DFT results

When the band of the O-H stretch of OH bonded to Ge (one mode per cell) at the reacting site after the step Ge-O-H* + HfCl4 → Ge-O-HfCl3* + HCl (earlier: GeCl4 binds at O-H and loses Cl as HCl, then H2O replaces the grafted group's Cl with OH, releasing HCl (three times)) on α-cristobalite SiO2(101) with 4.9 single silanols per nm² (1.6 nm² cell) is calculated with rev-vdW-DF2 (remark: not checked against measurements; the product may have lower forms), the out-of-plane IR intensity per cell is 19 km/mol.